Q: What does r²SCAN+rVV10 give for AlN(10-10), with one OH on each top Al and one H on each top N, after adsorbing 6.5 HF per nm² (simulation cell with a 0.93 nm² cross-section parallel to the surface) (remark: a rebuilt layer, which a real surface needn't reach; from a provisional projection; the starting surface has a lower form)?
A: The mean H-N ICOHP for added H bonded to 1 N is -8.79 eV and the mean H-N bond order (ICOBI) for added H bonded to 1 N is 0.88.

Task: estimate the r²SCAN+rVV10 result for an originally pristine β-phase Si₃N₄(101̄0) surface that has adsorbed 4.5 HCl per square nanometer (simulation cell with a 1.32 nm² cross-section parallel to the surface) (remark: a rebuilt layer, which a real surface needn't reach; from a provisional projection).
Answer: mean H-N ICOHP for added H bonded to 1 N -8.65 eV and mean H-N bond order (ICOBI) for added H bonded to 1 N 0.86